DFT results

crystal	space group	case	functional	remark	result	lab value
BiLi₂CsBr₆	R-3	-	r2SCAN-L	-	hole effective mass (harmonic mean over directions) 2.439 m₀	-
MgHf4Se8	R-3m	W substituting for Hf (site 1 of 2), 1 in 8	MACE-MPA-0 (machine-learned potential)	-	ΔE_sub 3.55 eV	-
Tl2CSe3	C2/c	-	PBEsol	doubtful	hole effective mass (harmonic mean over directions) 0.852 m₀	-
(110)-oriented calcium pyroniobate surface	C2/m	film thickness 10.9 Å	PBEsol	-	CBM depth below vacuum 2.77 eV	-
Zn₂In₂La₂TeSe₅	Pm	-	r²SCAN	-	bulk modulus B_0 20 GPa	-
Bi₂Ba₅OTe	P4/mmm	phosphorus incorporated on the tellurium sublattice (P_{Te}), 1-in-4 replacement	r²SCAN	doubtful	ΔE_sub 2.03 eV	-
2H-molybdenum diselenide	-	tin incorporated on the molybdenum sublattice (Sn_{Mo}), 1-in-8 replacement	DD-r2SCANH	doubtful	calculated HOMO-LUMO gap 0.128 eV	-
(11-20)-oriented Zn₃CdSe₃Te surface	P3m1	film thickness 10.3 Å	HSE06	-	calculated band gap 2.18 eV	-
(001)-oriented In₂PtSc surface	Cmcm	film thickness 11.4 Å	HSEsol	doubtful: it includes the strain energy of another functional's geometry	E_surf 1.49 J m⁻²	-
In₂ZnMg₃	P4/mmm	-	BLYP	-	electronic DOS in a window of about ±0.4 eV centered on the Fermi energy 0.385 states/eV per atom	-
(100)-oriented NbTiO₄ surface	Pmma	film thickness 7.8 Å	HSE06	doubtful	calculated band gap 0.78 eV	-
Zn₄Ni₂Y	-	(100) slab, approximately 10 Å thick, indexed in the ordered unit cell, with Hg on the outermost Zn sites	HSE06	-	work function φ 4.31 eV	-
(110)-oriented Ni₃PdPtFe₅ surface	P4mm	film thickness 5.5 Å	r²SCAN	doubtful: it includes the strain energy of another functional's geometry	E_surf 2.23 J m⁻²	-
CoRh₄Fe	Pmmm	neutral iron antisite on the rhodium site (Fe_{Rh}) (next to 4 Fe and 8 Rh), 48-atom supercell, elemental reference states	r²SCAN	-	defect formation enthalpy ΔH_f 0.12 eV	-
Sn₂Pd₆Te	P-62m	silver incorporated on the palladium sublattice (Ag_{Pd}) (13-fold site), 1-in-18 replacement	HSE06	doubtful: it includes the strain energy of another functional's geometry	ΔE_sub 1.13 eV	-
(11-20)-oriented wurtsalt ZrZnN₂ surface	-	film thickness 4.9 Å	HSE06	-	ionization energy 4.65 eV	-
(101)-oriented gadolinium oxytelluride surface	I4/mmm	film thickness 3.7 Å	PBEsol	-	maximum spin magnetic moment on a single atom 6.764 Bohr magnetons	-
Al₂GaN₂P	P3m1	magnesium incorporated on the aluminum sublattice (Mg_{Al}) (site 3 of 4), 1-in-16 replacement	PBEsol	-	ΔE_sub -0.19 eV	-
(010)-oriented VWO₄ surface	Pbcn	film thickness 16.6 Å	r²SCAN	not the ground state; doubtful: the cells may be in different spin or electronic states, so their differences needn't come from the stated change	magnetization M 0.39 μB per atom	-
(110)-oriented NiCoGeSi surface	Pmm2	film thickness 6.7 Å	PBEsol	-	E_surf 1.31 J m⁻²	-
(11-20)-oriented Zn₃Hg₂SeTe₄ surface	R3m	film thickness 4.4 Å	r²SCAN	-	E_surf 0.19 J m⁻²	-
AlMn₈CrTa₂	P3m1	neutral tantalum monovacancy (V_{Ta}) (next to 3 Al, 12 Mn and 1 Ta), 36-atom supercell, elemental reference states	r²SCAN	doubtful	defect formation enthalpy ΔH_f 3.11 eV	-
GaPtSr	P6₃/mmc	mercury incorporated on the gallium sublattice (Hg_{Ga}), 1-in-8 replacement	HSE06	-	electronic DOS in a window of about ±0.4 eV centered on the Fermi energy 0.465 states/eV per atom	-
InAu₂	Cmc2₁	-	PBEsol	-	bulk modulus B_0 105 GPa	-
LaCuS2	P3m1	(11-20) surface, 10.1 Å film	HSE06	-	calculated minimum direct energy gap 2.788 eV	-
(010)-oriented Ni₃Pd₂GeSi₃ surface	Amm2	film thickness 21.5 Å	HSE06	doubtful: it includes the strain energy of another functional's geometry	E_surf 1.60 J m⁻²	-
CuAu₂Ta	P4mm	-	PET-OMAD-S (machine-learned potential)	-	polycrystalline shear modulus in the Voigt-Reuss-Hill approximation 40.29 GPa; VRH-averaged elastic modulus E 112.2 GPa; c11 207.1 GPa; c12 157.5 GPa; c13 155.9 GPa; c33 202.9 GPa	-
(100)-oriented dittmarite-type KH₂MnPO₅ surface	-	film thickness 8.5 Å	r²SCAN	not the ground state	z_max − z_min of the slab's atomic positions 7.854 Å; shortest nearest-neighbor distance 0.977 Å	-
(111)-oriented Co₆Hf₂B surface	Fm-3m	film thickness 12.9 Å	r²SCAN	-	E_surf 2.58 J m⁻²	-
(110)-oriented RhCrTi₂ surface	P4/mmm	film thickness 10.6 Å	PET-OMat-S (machine-learned potential)	-	E_surf 2.15 J m⁻²	-
Ti₄Zr	C2/m	scandium incorporated on the titanium sublattice (Sc_{Ti}), 1-in-24 replacement	r2SCAN+SOC	doubtful: it includes the strain energy of another functional's geometry	ΔE_sub 0.23 eV	-
germanium dioxide	C2/m	-	LDA	doubtful: it includes the strain energy of another functional's geometry	enthalpy of formation -2.01 eV/atom	GeO2 (phase not stated): formation enthalpy = -580 kJ/mol, or -2.004 eV/atom (298 K)